First-principles data

When Ba6PdP2 [C2/m] is calculated with r2SCAN+rVV10, the ħω_p is 0.82 eV, the root-mean-square Fermi velocity is 2.02 ×10⁵ m/s, the product of electrical resistivity ρ and carrier mean free path λ is 157 ×10⁻¹⁶ Ω m², the minimum plasma frequency is 0.41 eV, the maximum plasma frequency is 0.97 eV and the ρ0λ along the best axis is 108 ×10⁻¹⁶ Ω m².
When Ba2Cu2IrO6 [C2/m] is calculated with r2SCAN+U, the Vzz at the Ir nucleus is -4.66 ×10²¹ V/m², the Ir quadrupolar asymmetry parameter ηQ is 0.70, the magnitude of the Ir quadrupole coupling constant is 92.0 MHz and the highest nuclear quadrupole resonance frequency of iridium is 49.6 MHz.